Computed values

r²SCAN predicts that the recoil ejection of WF2 from the surface of surface obtained by adding 4.7 F atoms per nm² to bare W(110) (kick along the outward normal to the group WF2 as a whole with ligands that it shared with its neighbours, which has 10 W-W and 3 F-W bonds to the surface and whose W lies 1.52 Å below the highest atom, 0.85 nm² cell at 0 K) has a mean W-W anchoring bond length, pre-kick of 2.92 angstrom, a mean F–W anchoring bond length, pre-kick of 2.15 angstrom, a mean W-F bond length within the group before the kick of 2.30 angstrom, a net Bader (AIM) charge on the group in the pre-recoil state of -1.07 e, a net Bader charge of the kicked tungsten atom prior to recoil of 0.32 e and a mean Bader charge on the bonded W neighbors before the kick of 0.13 e.
r2SCAN on HSE06 geometries gives interstitial vanadium (V, which isn't a vacancy) in diamond-cubic Ge (space group Fd-3m) (at the measured lattice, charge +2, spin 3/2, about Td symmetry, nucleus: Ge with 4 Ge at 2.44 Å, 5.02 Å from the atom with the most spin, mean of 4 alike) (remark: the isotropic part lacks core polarization) a ⁷³Ge Fermi contact hyperfine interaction of -4.40 MHz and an anisotropic ⁷³Ge hyperfine coupling constant b (A∥ = a + 2b) of -0.26 MHz.
r2SCAN on r2SCAN+rVV10 geometries gives a surface N atom (bonded to 3 Si; 2.1 Å below the adsorbate-free surface's top heavy atom) beside reacted AlMe3 (split into CH3Al (on N) and 2 × CH3 (on Si)) on pristine (101̄0) facet of β-phase Si₃N₄ (coverage 0.76 per nm²) (remark: other products may be lower) a N Bader charge (ground state) of -2.33 e and a q_Bader(N) with the core hole (hole charge included) of -1.75 e.
LAK on r2SCAN geometries predicts that a Zn atom (bonded to 4 O; 2.48 Å from the defect) at interstitial H (charge -1; as a hydroxyl; nearest metals Zn at 2.5 Å, Zn at 2.6 Å, Zn at 2.7 Å, In at 2.9 Å and Zn at 3.2 Å) in amorphous In-Zn oxide (In:Zn = 1:1) (remark: such values missed their lab check; a learned potential made the glass; it may ionize in a larger cell; metals trap two of the electrons, and in HSE06 such forms are almost never as stable as charge +1) has a ⁶⁷Zn quadrupolar coupling constant C_Q of -26.0 MHz.
HSE06 gives substitutional silicon on the hafnium site paired with substitutional silicon on the hafnium site in ordered Hf₀.₅Zr₀.₅O₂ (space group Pc) (polar orthorhombic phase, Hf and Zr in alternate (001) planes, charge -1, spin 1/2, about C1 symmetry, nucleus: Si with 4 O at 1.66 to 1.70 Å, part of the defect, 3.55 Å from the atom with the most spin) (remark: this charge is never the stable one) a spin-up minus spin-down electron count in the atom's Voronoi cell of 0.001 electrons.
PBE0-D3(BJ)//ωB97X-D3(BJ) predicts that the gas-phase ligand exchange NbH3Cl2 + AlH3 → NbH4Cl + AlH2Cl (remark: not checked against measurements) has a ΔHr(T = 298 K) of 49.2 kJ/mol.
RPBE predicts that Pt at the coincidence interface of Ru(0001) with Ti-terminated TiN(111) (one solute atom per 1.01 nm², matched at 16:13 surface cells, rotated by 13.9°, TiN strained by 0.3% and 0.3%) (remark: not checked against measurements; an idealized interface, with no sites tried inside the TiN) has an E_seg at the most favorable segregation site, relative to a substitutional site in bulk Ru (negative if bound) of -0.63 eV.
DD-r2SCAN predicts that substitutional rhodium on the indium site in ZB InP (in its lowest form at each charge) (remark: the spin is unsure) has a lowest principal elastic dipole moment at charge 0 (positive sign: defect expands the lattice) of -10.4 eV, a P2 (q = 0), elastic dipole tensor eigenvalue with P1 ≤ P2 ≤ P3 (positive for expansion) of -5.5 eV and a largest eigenvalue of the defect force-dipole tensor at charge 0 (positive when the defect expands the lattice) of -5.5 eV.
rev-vdW-DF2 predicts that chd adsorbed on Ir(111) precovered with 1.9 (EtCp) per nm² (1.61 nm² cell, chd: 1,3-cyclohexadiene) (remark: this method missed its lab check on clean surfaces; the clean surface's cell may differ in width) has an adsorption energy difference from the bare surface (positive if weaker) of 0.40 eV.
PW6B95-D3(BJ)//ωB97X-D3(BJ) predicts that gas-phase abstraction from Si(CH₃)₄ by atomic oxygen to form Si(CH₂)(CH₃)₃ and OH (remark: the same calculation in ωB97M-V missed its lab check on activation energies) has a transition-state enthalpy relative to the separated reactants at 298 K for the triplet pathway of 6.4 kJ/mol.
HSE06 gives substitutional calcium on the tin site in rutile SnO₂ (space group P4₂/mnm) (charge 0, spin 1, about C2v symmetry, nucleus: Sn with 6 O at 2.06 to 2.07 Å, 3.63 Å from the atom with the most spin, mean of 2 alike) (remark: the isotropic part lacks core polarization) an A(¹¹⁹Sn) principal value (smallest in magnitude) of 5.44 MHz, a principal ¹¹⁹Sn hyperfine coupling constant of intermediate magnitude of 6.10 MHz and a tin-119 hyperfine tensor eigenvalue with the largest absolute value of 6.29 MHz.
ωB97M-V/SMD//B3LYP-D4 gives HF₂⁻-mediated Si–N bond breaking in the Si(NH₂)₃-NH₂ cluster model of silicon nitride in water (no further explicit waters, etchant at 1 mol/L, associative path) (remark: this method missed its lab check; with so few waters the barrier may be far off; ωB97M-V's Si-N barriers are far below those from measured etch rates) a Gibbs free energy of activation ΔG‡ at 25 °C for the greatest climb from the reactants or any previously reached minimum of 67.2 kJ/mol, a log10(k_Eyring/s⁻¹) per bond at 25 °C with 1 mol/L etchant of 1.0 and a log_10 of the per-bond second-order Eyring rate constant (M⁻¹ s⁻¹) at 25 °C in the dilute limit of 1.0.